DFT results

Task: estimate the transition-state theory on optB88-vdW//r²SCAN+rVV10 result for acetone adsorbed on non-crystalline HfO2 with 6.7 surface OH groups per square nanometer (lateral cell area 1.19 nm², under 10 Pa of gas) (remark: not checked against measurements; one patch of a glass that a learned potential made).
Answer: log10(θ) at adsorption-desorption equilibrium for the intact molecule, 250 °C, reactions ignored -3.4